Task: estimate the RPA@r²SCAN result for MnCoS2 (P-4m2) (remark: doubtful: a missing or small moment may come from starting with too little spin, or none).
Answer: formation energy per atom -0.53 eV atom⁻¹

Q: What does r²SCAN give for Fe4Ni2ZnGa (P-4m2) (remark: doubtful: it includes the strain energy of another functional's geometry)?
A: The formation energy per atom is -0.09 eV atom⁻¹.

Q: What does RPA@r²SCAN give for SrNiSeO6 (P312)?
A: The formation energy per atom is -1.43 eV atom⁻¹.

Task: estimate the HSE06 result for SrPdZnAsSb (P4/nmm) (remark: doubtful: it includes the strain energy of another functional's geometry).
Answer: formation energy per atom -0.72 eV atom⁻¹

Task: estimate the r²SCAN+rVV10 result for Ag3TeO3F3 (R3).
Answer: formation energy per atom -1.10 eV atom⁻¹

Task: estimate the optB88-vdW result for Ti5ZnGa2 (I4/mmm) (remark: doubtful: it includes the strain energy of another functional's geometry).
Answer: formation energy per atom -0.29 eV atom⁻¹

Q: What does MACE-MPA-0 (machine-learned potential) give for CaPb3 (Pm-3m)?
A: The formation energy per atom is -0.32 eV atom⁻¹.

Q: What does HSE06 give for PbCdSe2 (I-42d)?
A: The formation energy per atom is -0.55 eV atom⁻¹.

Task: estimate the MACE-MPA-0 (machine-learned potential) result for Ge2Si5C5Sn2 (R3m).
Answer: formation energy per atom 0.37 eV atom⁻¹

Q: What does RPA@r²SCAN give for MgTa2B6 (P6/mmm)?
A: The formation energy per atom is -0.59 eV atom⁻¹.

Task: estimate the PET-OMat-S (machine-learned potential) result for CuPtPd4Au2 (I4/mmm).
Answer: formation energy per atom -0.09 eV atom⁻¹

Q: What does r²SCAN give for MnGe3S2Te2 (R-3m)?
A: The formation energy per atom is -0.23 eV atom⁻¹.